When polar o-phase (Pca21) Hf0.5Zr0.5O2(001) with CoAl(110) top and bottom contacts shorted together (8 cation planes thick, ordered alloy, CsCl-type CoAl strained to fit the film, abrupt single-domain model, polarization counted from cubic fluorite, polarized from bottom to top, with one O moved from the film's outermost layer into the electrode at the top interface, one per 79 Å², neutral cell) is calculated with r2SCAN+rVV10 (remark: not checked against measurements; the electrode is strained by up to 6.9%), the Bader electron transfer from the defect to the bottom electrode atoms is 0.14, the excess Bader electron count due to the defect, summed over the top electrode's own atoms is -0.96, the Bader charge of the moved O is -1.56 e and the depth of the moved O past the electrode's first metal plane is 1.09 Å.
We ran r2SCAN+rVV10 on a shorted capacitor of polar (Pca21) Hf0.5Zr0.5O2 (001) between Mo(110) electrodes (8 cation planes thick, ordered alloy, bcc Mo strained to fit the film, abrupt single-domain model, polarization counted from cubic fluorite, polarized from bottom to top, with one O moved from the film's outermost layer into the electrode at the bottom interface, one per 79 Å², neutral cell) (remark: not checked against measurements; the moved atom left the layer that it was put in) and found that its Bader electron transfer from the defect to the bottom electrode atoms is -0.13, its excess Bader electron count due to the defect, summed over the top electrode's own atoms is -0.02, its Bader charge of the moved O is -1.10 e and its depth of the moved O past the electrode's first metal plane is 0.42 Å.
When a short-circuited TaN(111)/Hf0.5Zr0.5O2(001)/TaN(111) capacitor with a polar Pca2_1 film and Ta-terminated electrodes (8 cation planes thick, ordered alloy, rock-salt TaN strained to fit the film, abrupt single-domain model, polarization counted from cubic fluorite, polarized from bottom to top, with one O moved from the film's outermost layer into the electrode at the bottom interface, one per 79 Å², neutral cell) is calculated with r2SCAN+rVV10 (remark: not checked against measurements; an electrode reconstructed; the defect is spread over several sites), the Bader electron transfer from the defect to the bottom electrode atoms is 0.13, the excess Bader electron count due to the defect, summed over the top electrode's own atoms is 0.05, the Bader charge of the moved O is -1.35 e and the depth of the moved O past the electrode's first metal plane is 1.45 Å.
When a short-circuited IrO2(100)/Hf0.5Zr0.5O2(001)/IrO2(100) capacitor with a polar Pca2_1 film and O-terminated electrodes (8 cation planes thick, ordered alloy, rutile IrO2 strained to fit the film, abrupt single-domain model, polarization counted from cubic fluorite, polarized from bottom to top, with one O vacancy in the outermost layer at the bottom interface, one per 79 Å², neutral cell) is calculated with r2SCAN+rVV10 (remark: not checked against measurements; the film became distorted at an interface), the Bader electron transfer from the defect to the bottom electrode atoms is 0.72 and the excess Bader electron count due to the defect, summed over the top electrode's own atoms is 0.13.
We ran r2SCAN+rVV10 on a shorted capacitor of wurtzite AlN (0001) between MoSi2(110) electrodes (8 cation planes thick, tetragonal MoSi2 strained to fit the film, abrupt single-domain model, polarized from bottom to top, with one N moved from the film's outermost layer into the electrode at the top interface, one per 75 Å², neutral cell) (remark: not checked against measurements; an electrode reconstructed) and found that its Bader electron transfer from the defect to the bottom electrode atoms is 0.09, its excess Bader electron count due to the defect, summed over the top electrode's own atoms is -1.3, its Bader charge of the moved N is -1.94 e and its depth of the moved N past the electrode's first metal plane is 0.75 Å.
We ran r2SCAN+rVV10 on a ferroelectric o-phase (Pca21) Hf0.5Zr0.5O2 (111) layer between two grounded Ru (0001) contacts (6 cation planes thick, ordered alloy, hcp Ru strained to fit the film, abrupt single-domain model, polarization counted from cubic fluorite, polarized from bottom to top, with one O vacancy just above cation plane 4 from the bottom (by its place in the cubic fluorite), on a site that is threefold in the bulk, one per 45 Å², neutral cell) (remark: not checked against measurements) and found that its Bader electron transfer from the defect to the bottom electrode atoms is 0.10 and its excess Bader electron count due to the defect, summed over the top electrode's own atoms is 0.19.
When a ferroelectric o-phase (Pca21) Hf0.5Zr0.5O2 (001) layer between two grounded Pt (111) contacts (8 cation planes thick, ordered alloy, fcc Pt strained to fit the film, abrupt single-domain model, polarization counted from cubic fluorite, polarized from bottom to top, with one O moved from the film's outermost layer into the electrode at the bottom interface, one per 53 Å², neutral cell) is calculated with r2SCAN+rVV10 (remark: not checked against measurements; the electrode is strained by up to 5.7%; an electrode reconstructed), the Bader electron transfer from the defect to the bottom electrode atoms is 0.07, the excess Bader electron count due to the defect, summed over the top electrode's own atoms is 0.02, the Bader charge of the moved O is -0.80 e and the depth of the moved O past the electrode's first metal plane is 1.85 Å.